- Mn₂Pd₃O₈ (space group C2/m, No. 12), at 300 K: r2SCAN+U v_median of heat carriers along the axis of smallest κ 2.8 km/s, median lifetime of the phonons responsible for heat conduction along the hardest heat-flow direction 32 ps